## zinc-blende gallium arsenide, interstitial Cu atom, net charge +1 per defect, number density 1 x 10^20/cm^3, scattering by free charge carriers excluded
r2SCAN + T-matrix and Boltzmann transport results
remark: this method missed its lab check on dopants that give free carriers; the defect's scattering is probably a little low; rough, as an atom is too loosely held to be harmonic
mean phonon-defect scattering rate from the force-constant change alone (0.5 THz): 0.0082 ns⁻¹
mean phonon-defect scattering rate from the force-constant change alone (1 THz): 0.19 ns⁻¹
mean phonon-defect scattering rate from the force-constant change alone (1.5 THz): 2.4 ns⁻¹
mean phonon-defect scattering rate from the force-constant change alone (2 THz): 31 ns⁻¹
mean phonon-defect scattering rate from the force-constant change alone (3 THz): 36 ns⁻¹
mean phonon-defect scattering rate from the force-constant change alone (4 THz): 48 ns⁻¹

## non-crystalline MgAl2O4, reaction Mg-O + H2O → Mg-OH + H-O of one molecule with one Mg-O bond, one scissile bond of 1.97 Å picked for a low-energy TS, attacked Mg centre bearing 5 O, departing O bearing 1 Al and 2 Mg at 94° and 137° to the scissile bond
r2SCAN+rVV10 results
remark: this method missed its lab check on reaction energies; a learned potential made the glass; other bonds change too; the search is unsure in glasses with a metal; the molecule falls apart with no barrier; the attacked bond doesn't fully break
free energy of reaction (each gas at 1 bar, 25 °C): -0.05 eV
free energy of reaction (each gas at 1 bar, 400 °C): 0.59 eV
free energy of reaction (each gas at 1 bar, 900 °C): 1.40 eV

## clean ruthenium (0001) surface, inhibitor layer of benzoic acid (bound by PhCOOH → C7H5O2* + ½ H2), 1.57 nm² periodic slab model
rev-vdW-DF2//r2SCAN+rVV10 results
remark: r2SCAN+rVV10 missed its lab check on layers' densities and losses
reaction energy per added molecule (from 0 to 0.6 per nm²): -3.08 eV
reaction energy per added molecule (from 0.6 to 1.3 per nm²): -3.09 eV
reaction energy per added molecule (from 1.3 to 1.9 per nm²): -3.12 eV
reaction energy per added molecule (from 1.9 to 2.5 per nm²): -0.93 eV

## Al2O3/In0.5Ga0.5As(110) stack, Al atom (bonded to 4 O at 1.75 to 1.78 Å; 1.8 Å into the amorphous Al2O3 from the interface) in a stack
HSE06 ΔSCF results
remark: atoms' shifts narrowly missed their lab check; one small model of the interface; the alloy is an ordered stand-in; the frozen core made Al's shifts 12% off in test molecules
core-level Al 2p binding-energy shift (relative to the mean line inside the amorphous Al2O3): -0.04 eV

## aqueous cleavage of the Si-N bond of Si(SiH3)(NH2)2-NHSiH3 (a cluster model of silicon-rich nitride) by OH⁻, associative pathway, 3 additional explicit waters, etchant concentration 1 mol/L
LC-ωPBE-D3(BJ)/SMD//B3LYP-D4 results
remark: this method missed its lab check; the change with temperature is unreliable; ωB97M-V's Si-N barriers are far below those from measured etch rates
log10 of the Eyring rate per bond in s⁻¹ (80 °C, 1 mol/L of etchant): 2.8

## diamond cubic silicon in #227, interstitial Na atom neighboring a Ga substitutional, charge state 0
r2SCAN meta-GGA results
remark: such values missed their lab check; one k-point can split like atoms by about 0.3 eV; the frozen core may make Si's shifts 10 to 20% too large
initial-state Si 2p binding-energy shift from the perfect crystal (mean over 3 atoms 2.3 Å from the defect's centre): -0.27 eV
initial-state Si 2p binding-energy shift from the perfect crystal (mean over 3 atoms 3.2 Å from the defect's centre): 0.20 eV
initial-state Si 2p binding-energy shift from the perfect crystal (one atom 3.6 Å from the defect's centre): -0.38 eV
initial-state Si 2p binding-energy shift from the perfect crystal (mean over 3 atoms 3.7 Å from the defect's centre): 0.17 eV
initial-state Si 2p binding-energy shift from the perfect crystal (one atom 4.0 Å from the defect's centre): -0.07 eV
initial-state Si 2p binding-energy shift from the perfect crystal (mean over 3 atoms 4.8 Å from the defect's centre): -0.10 eV

## SiCl4 on the clean SrO-terminated tetragonal SrTiO3(001) surface, molecular adsorbate, areal density 0.83 nm⁻²
ωB97M-V//r2SCAN+rVV10 results
remark: not checked against measurements; the real surface's reconstruction is left out; a bond of the surface opens
adsorption energy (negative if bound): -3.44 eV

## a-GaZnO (Ga:Zn = 1:2), Zn atom (bonded to 4 O; 2.86 Å from the defect) at interstitial H (charge +1; as a hydroxyl; nearest metals Zn at 2.5 Å, Zn at 2.5 Å, Zn at 2.5 Å, Zn at 2.9 Å and Ga at 2.9 Å)
r2SCAN meta-GGA results
remark: not checked against measurements; a learned potential made the glass; without the cell's charged background, about 0.2 eV higher per unit of positive charge; with the core hole its sign may differ
initial-state Zn 1s binding-energy shift (relative to its element's mean in the defect-free film): 0.14 eV
initial-state Zn 1s binding-energy shift (relative to the same atom without the defect): 0.08 eV

## gas-phase dissociation SiCl3(NHtBu) → SiCl3 + NHtBu
ωB97M-V//ωB97X-D3(BJ) results
remark: not checked against measurements
bond dissociation energy at 0 K: 4.55 eV

## Sr-site-substituted SrTiO3 in the perovskite structure (1 Ba per 4 f.u.), (001)-oriented film under 0% biaxial strain, space group Pm, pseudocubic axes with a ≤ b
DFT-LDA results
remark: not checked against measurements; for one orientation of the dopants; the cell is polar, so this may be a frozen ferroelectric's response; its symmetry isn't settled; omits the quantum motion that keeps real SrTiO3 non-polar; includes local shifts around the defects
ionic polarization from formal charges: 9.2 μC/cm²

## TiN (titanium nitride) in #225, isotropic in-plane tensile strain, (100) orientation, out-of-plane lattice spacing optimized
r2SCAN meta-GGA results
mean in-plane true stress (at 0.8% biaxial strain): 5.35 GPa
mean in-plane true stress (at 2% biaxial strain): 12.2 GPa
mean in-plane true stress (at 4% biaxial strain): 21.4 GPa

## Co substituting for Ru at the metastable form of the coincidence interface of RuAl(110) with O-terminated α-quartz SiO2(0001), areal solute density 1/1.26 nm⁻², commensurate 10:6 surface cells, θ = 0°, ε(SiO2) = 1.1%, -1%
RPBE results
remark: not checked against measurements; an idealized interface, with no sites tried inside the SiO2; the partner has distorted; the clean interface may be only metastable; the host has moments that may be an artifact; the interface was relaxed in a higher electronic state; the solute relaxes over 1 Å off that site
segregation energy from a substitutional site in bulk RuAl (negative if bound) (most stable site): -0.77 eV